Calculated properties

compound & case & functional & remark & result \\
\hline
gas-phase reaction PH2I → PH2 + I & - & ωB97M(2)//PBE0-D3(BJ) & - & BDE at 298 K 211.5 kJ mol⁻¹ \\
gas-phase reaction Ge(OMe)4 → Ge(OMe)3 + OMe & - & ωB97M-V//PBE0-D3(BJ) & not checked against measurements & BDE at 298 K 370.4 kJ mol⁻¹; Gibbs free energy change of the reaction at 298 K and 1 bar 316 kJ mol⁻¹; Gibbs free energy change of the reaction at 500 K and 1 bar 278 kJ mol⁻¹; Gibbs free energy change of the reaction at 700 K and 1 bar 240 kJ mol⁻¹ \\
the gas-phase reaction Ti(NMe2)3(Me-amd) → Ti(NMe2)2(Me-amd) + NMe2 & Me-amd: N,N'-dimethylacetamidinato & ωB97M-V//PBE0-D3(BJ) & not checked against measurements & BDE at 298 K 250.0 kJ mol⁻¹; Gibbs free energy change of the reaction at 298 K and 1 bar 188 kJ mol⁻¹; Gibbs free energy change of the reaction at 500 K and 1 bar 146 kJ mol⁻¹; Gibbs free energy change of the reaction at 700 K and 1 bar 104 kJ mol⁻¹ \\
gas-phase reaction AlMe3(C2H4) → AlMe3 + C2H4 & - & ωB97M(2)//PBE0-D3(BJ) & this method missed its lab check; a ligand is only loosely held & BDE at 298 K 29.6 kJ mol⁻¹ \\
gas-phase reaction InCl3(CO) → InCl3 + CO & - & PBE0-D3(BJ) & this method missed its lab check & BDE at 298 K 33.1 kJ mol⁻¹; reaction entropy ΔS_r (298 K, 1 bar) 123 J/(mol K) \\
gas-phase reaction GeCl3(OH) → GeCl2(OH) + Cl & - & r2SCAN-D4//PBE0-D3(BJ) & - & BDE at 298 K 368.4 kJ mol⁻¹ \\
gas-phase reaction Te(OH)2 → Te(OH) + OH & - & PBE0-D3(BJ) & not checked against measurements & BDE at 298 K 277.4 kJ mol⁻¹; reaction entropy ΔS_r (298 K, 1 bar) 149 J/(mol K) \\
the gas-phase reaction Y(iPr)3 → Y(iPr)2 + iPr & - & ωB97M(2)//PBE0-D3(BJ) & not checked against measurements & BDE at 298 K 246.9 kJ mol⁻¹ \\
gas-phase reaction GeH3Et → GeH2Et + H & - & ωB97M(2)//PBE0-D3(BJ) & - & BDE at 298 K 357.0 kJ mol⁻¹ \\
gas-phase reaction InCl2I → InCl2 + I & - & ωB97M-V//PBE0-D3(BJ) & not checked against measurements & BDE at 298 K 246.1 kJ mol⁻¹; Gibbs free energy change of the reaction at 298 K and 1 bar 207 kJ mol⁻¹; Gibbs free energy change of the reaction at 500 K and 1 bar 180 kJ mol⁻¹; Gibbs free energy change of the reaction at 700 K and 1 bar 152 kJ mol⁻¹ \\
the gas-phase reaction Al(NMe2)2 → Al(NMe2) + NMe2 & - & PBE0-D3(BJ) & not checked against measurements & BDE at 298 K 195.1 kJ mol⁻¹; reaction entropy ΔS_r (298 K, 1 bar) 170 J/(mol K) \\
gas-phase reaction Ru(tBu-amd)2(CO)2 → Ru(tBu-amd)2(CO) + CO & tBu-amd: N,N'-di-tert-butylacetamidinato & ωB97M(2)//PBE0-D3(BJ) & this method missed its lab check & BDE at 298 K 182.1 kJ mol⁻¹ \\